Simulation summary

r²SCAN run on ordered W₀.₅Mo₀.₅O₃ [Amm2] finished: Kurtz–Perry effective second-harmonic generation coefficient d_KP = 0.76 pm/V, maximum SHG coefficient d for parallel pump and harmonic polarizations = 1.36 pm/V, Miller coefficient = 0.011 pm/V
r²SCAN run on NaYSiO₄ [Pnma] finished: Kurtz–Perry effective second-harmonic generation coefficient d_KP = 0.00 pm/V, maximum SHG coefficient d for parallel pump and harmonic polarizations = 0.00 pm/V